DFT results

crystal  space group  method  heat of formation [eV atom⁻¹]  measured
ScRhTe  F-43m  r2SCAN+rVV10  -1.19  -
Ni4CoLa  Cmmm  r²SCAN  -0.17  Ni4CoLa (CaCu5 type, P6/mmm): formation enthalpy -147.3 kJ/mol, or -0.2544 eV/atom (298 K)
TiNdLiO4  P4/nmm  r²SCAN  -3.31  -
Sc2BC2  I4/mmm  optB86b-vdW  -0.68  -
Ga16Mo7SeO48  Fmmm  r2SCANh  -1.92  -
Al4Co5Si  P4/mmm  r²SCAN  -0.52  -
Hf2B3  Cmcm  r²SCAN  -0.96  -
In15BTe8S16  Cm  HSEsol  -0.55  -
InSbBr6  C2  r2SCAN+rVV10  -0.82  -
LaNaTe2O8  I-4  HSE06  -1.63  -
Zn5Pd4La2  Fmmm  r²SCAN  -0.65  -
HfPt2Si  Cmcm  r²SCAN  -1.09  -
FeZn2  Cmcm  r²SCAN  -0.02  -
CuCrP2Se6 (copper chromium selenophosphate)  C2  r²SCAN  -0.34  -
Ga2FeF9  P-3c1  r2SCAN+rVV10  -2.83  -
Cs8K8Pb15PdCl48  P1  r2SCAN+rVV10  -1.76  -
Li2Mg6Cu  P-3m1  r²SCAN  -0.04  -
CoMn3  Cmcm  r²SCAN  -0.11  -
BaSO3 (barium sulfite)  P2_1/m  r²SCAN  -2.36  formation enthalpy -1182.6 kJ/mol (monoclinic, 298.15 K)
1T-titanium(IV) sulfide  -  rev-vdW-DF2  -1.40  formation enthalpy -407.1 kJ/mol (hexagonal, 298 K)
InSc3S  Pnma  r2SCAN+rVV10  -1.15  -
Cu2La2O5  Pbam  r²SCAN  -2.39  -
Cu2ZnSiS4  Pc  r²SCAN  -0.68  -
Ba3W2O9  R-3c  r2SCAN+rVV10  -2.98  -